Computed values

- Y2AuZn in P4/mmm, neutral Au vacancy, 32-atom cell, from the pure elements: LDA (remark: doubtful: it includes the strain energy of another functional's geometry) formation energy 2.32 eV
- YbPt2B in P6222, (11-20) surface, 8.9 Å film: r2SCAN surface energy 1.73 J/m²
- orthorhombic YIn2Sc3Pd6 in Immm: PET-MAD-S 1.6 (machine-learned potential) elastic Debye temperature 250.7 K
- Mg2Pd5Al in Pbam: PBEsol density of states within about 0.4 eV of the Fermi level 0.246 states/eV per atom
- rhombohedral Ta4BiS7 in R-3m, dopants far apart: HSE06+D3(BJ) density of states within about 0.4 eV of the Fermi level 0.423 states/eV per atom
- tetragonal La2Fe2O3S2 in I4/mmm: r2SCAN magnetic moment 0.89 μB per atom
- monoclinic HfZr4In in P2/m: HSE06 density of states within about 0.4 eV of the Fermi level 0.877 states/eV per atom
- tetragonal Ca2Pt3ZnSi4 in P-4m2, neutral antisite Zn on the Si sublattice (site 3 of 3), 40-atom supercell, referenced to the pure elements: PET-OMAD-S (machine-learned potential) formation energy 0.77 eV